With MS2, we obtain for orthorhombic BaAg2SnS4 in I222 a formation energy per atom of -0.81 eV/atom.